Simulation summary

With r2SCAN, we obtain for a Pt-on-Si substitution (Pt_Si) in beta-silicon nitride (P63/m) (q = -2) (remark: such values missed their lab check; the ground state's spin is unsure; the frozen core may make Si's shifts 10 to 20% too large) an initial-state ΔE_B(Si 2p) w.r.t. perfect crystal (one atom at r = 3.3 Å from defect center, higher-valued of 2 site types at this r) of -1.33 eV and an initial-state Si 2p core-level binding energy shift relative to the pristine crystal for an atom 3.4 Å from the defect center of -1.68 eV.
With harmonic transition-state theory on rev-vdW-DF2, we obtain for 1-dimethylamino-2-propoxide ligand loss from AlH2(dmap)* on Al-terminated NiAl(100), leaving AlH2* and dmap* on the surface (dmap: 1-dimethylamino-2-propoxide) (remark: this method missed its lab check on barriers; only an estimate, as no saddle converged) a log10 k_fwd (s⁻¹) at 200 °C of -3.0, a log10 k_fwd (s⁻¹) at 300 °C of -0.1, a log10 k_fwd (s⁻¹) at 400 °C of 2.0, a log10(k_rev/s⁻¹) at 300 °C, per site at unit coverages of 2.0 and a base-10 logarithm of the reactive sticking coefficient at 300 °C of 0.0.
Calculations on an O atom (neighbours Zn at 2.12 Å (which has 5 O), In at 2.13 Å (5 O), In at 2.14 Å (5 O), In at 2.21 Å (5 O); 2.67 Å from the defect) at interstitial H (charge -1; as H on metal; nearest metals In at 1.9 Å, In at 1.9 Å, In at 3.2 Å, In at 3.2 Å and In at 3.5 Å) in amorphous In-Zn oxide (In:Zn = 5:1) with LAK ΔSCF on r²SCAN geometries (remark: not checked against measurements; a learned potential made the glass; usually not the lowest form at this charge; includes a lasting rearrangement of the glass; without the cell's charged background, about 0.2 eV higher per unit of positive charge) yield a ΔE_B(O 1s) with respect to the pristine-film O average of -0.05 eV.
Calculations on the Ni atom at the [1-210]-axis symmetric tilt grain boundary on the (20-21) plane of hcp Ru (solute swapped for a Ru atom 1.2 Å from the plane of the boundary, one per 0.72 nm² of boundary area) with r2SCAN (remark: this method missed its lab check) yield an impurity segregation energy with respect to the substitutional position in bulk Ru (negative = attractive) of -0.41 eV.
Calculations on the Te–vacancy complex (Te_As–V_Ga) in ZB gallium arsenide (charge -1, spin 1/2, about Cs symmetry, nucleus: Te with 3 Ga at 2.63 to 2.65 Å, part of the defect, 3.71 Å from the atom with the most spin) with HSE06 (remark: sensitive to the k-mesh) yield a site spin magnetisation (Voronoi-cell integration) of 0.010 electrons, a N_p↑ − N_p↓ in the atom's PAW sphere of 0.006 electrons and a d-projected spin magnetization within the atom's PAW sphere of 0.002 electrons.
Calculations on the etch step H(g) → H (on the site's neighbour Si), with none of the surface's bonds parted (the first reaction of H• near the Si-Si back bond of (*Si)2SiCl2; once the site has reacted with 1 Cl2) on (2×1)-reconstructed Si0.5Ge0.5(100) surface with each dimer atom terminated by one chlorine atom (near the site: one Si that starts bonded to Si at 2.33, Si at 2.35, Si at 2.35 and Ge at 2.41 Å, 1.22 nm² cell) with transition-state theory on r²SCAN+rVV10 (remark: this method missed its lab check on barriers; another bond may react more easily; includes the strain of a crowded layer; one random arrangement of the alloy; semilocal DFT tends to lower or remove radicals' barriers; the saddle may be that of another motion) yield a common logarithm of the rate in s⁻¹ per empty site for crossing the barrier from the gas at 1 Torr and 25 °C of 4.5, a common logarithm of the rate in s⁻¹ per empty site for crossing the barrier from the gas at 1 Torr and 250 °C of 4.8 and a common logarithm of the rate in s⁻¹ per empty site for crossing the barrier from the gas at 1 Torr and 600 °C of 5.0.
With CCSD(T) with measured sublimation enthalpies and rev-vdW-DF2's formation energy of the solid, we obtain for the reaction TiCpCl3(g) + 3 SiH3Cl(g) → TiSi2(s) + CpH(g) + SiCl2(g) + 2 H2(g) + 4 HCl(g) a ΔH_298K for the reaction of 4.55 eV.
Calculations on a hydroxyl's O at interstitial H (charge +1) in a-InGaZnO (In:Ga:Zn = 1:3:2) with r²SCAN with half a core hole (remark: such values missed their lab check; a learned potential made the glass; some sites include a lasting rearrangement of the glass) yield an average O K-edge XAS onset for the 3 atoms with 1 Ga and 2 Zn nearest neighbors (σ_abs = 0.25 Mb, 1 eV broadening, calibrated against the measured peak of ZnO) of 534.30 eV, an average O K-edge XAS onset for the 6 atoms with 1 In and 1 Ga nearest neighbors (σ_abs = 0.25 Mb, 1 eV broadening, calibrated against the measured peak of ZnO) of 533.64 eV, an arithmetic mean of the oxygen K-edge onsets of the 4 sites with bonds to 1 indium, 1 gallium and 1 zinc atoms (defined at 0.25 Mb, 1 eV spectral broadening, energy axis calibrated with the measured ZnO peak) of 533.78 eV, an average O K-edge XAS onset for the 3 atoms with 1 In and 1 Zn nearest neighbors (σ_abs = 0.25 Mb, 1 eV broadening, calibrated against the measured peak of ZnO) of 533.52 eV, an average O K-edge XAS onset for the 5 atoms with 1 In and 2 Zn nearest neighbors (σ_abs = 0.25 Mb, 1 eV broadening, calibrated against the measured peak of ZnO) of 533.48 eV and a centre of gravity of the oxygen K-edge absorption spectrum over 528–548 eV, with 1 eV broadening and calibration to the measured peak of ZnO, averaged across 35 sites of 540.18 eV.